We ran HSE06 on Ba₂RuH₆ in Fm3̄m and found that its energy of formation is -0.69 eV per atom.

We ran r2SCAN+rVV10 on MnFe₂S₄ in R3m and found that its energy of formation is -0.68 eV per atom.

We ran r2SCAN on CrTh2VS6 in P21/m and found that its energy of formation is -1.83 eV per atom.

When VTcCl₆ in C2 is calculated with r2SCAN+rVV10, the energy of formation is -1.38 eV per atom.

We ran PBE on SrFeH₈ in P4₂/nmc (NM calculation) and found that its energy of formation is -0.20 eV per atom.

We ran HSE06 on ZnHfN₂ in P3m1 and found that its energy of formation is -1.06 eV per atom.

We ran r2SCAN+rVV10 on CsGaB₂O₅ in Fdd2 and found that its energy of formation is -2.42 eV per atom.

When NaRuF₄ in Fdd2 is calculated with r2SCAN, the energy of formation is -2.24 eV per atom.

When W₃O₂Cl₁₄ in P1̄ is calculated with r2SCAN+D4, the energy of formation is -1.29 eV per atom.

When antiperovskite Mn₃ZnN is calculated with r2SCAN, the energy of formation is -0.38 eV per atom.

We ran r2SCAN+rVV10 on BaCr₂O₃I in P2₁/m and found that its energy of formation is -2.21 eV per atom.

When G-lanthanum disilicate is calculated with r2SCAN, the energy of formation is -3.48 eV per atom.

We ran r2SCAN on Tl₄MoO₅ in Cc and found that its energy of formation is -1.35 eV per atom.

We ran r2SCAN+U+rVV10 on SrCaFe₂O₄ in P4/mmm and found that its energy of formation is -2.34 eV per atom.

We ran r2SCAN+rVV10 on cubic antiperovskite Ba₃SbN in Pm3̄m and found that its energy of formation is -1.07 eV per atom.

We ran PBE on ScZr₃ in Pm3̄m and found that its energy of formation is 0.03 eV per atom.